Within ωB97M-V/SMD//B3LYP-D4, aqueous-phase B–O bond scission by H2O in the B(OH)2–OSi(OH)3 cluster model of borosilicate glass (1 further explicit water, in pure water, associative path) (remark: this method missed its lab check) is found to have a free energy of the pre-reaction complex with respect to the isolated reactants at 25 °C of 12.6 kJ/mol, a ΔG‡(TS1) vs. separated reactants (B–O formation, 25 °C) of 40.3 kJ/mol, a Gibbs free energy change for forming the intermediate adduct from the separated reactants at 25 °C of 39.1 kJ/mol, a free energy at 25 °C of the transition state TS2 for B–O cleavage with 2-fold H transfer relative to the reactants at infinite separation of 83.0 kJ/mol and a Gibbs energy ΔG of the post-reactive complex relative to the reactants at infinite separation (25 °C) of 16.5 kJ/mol.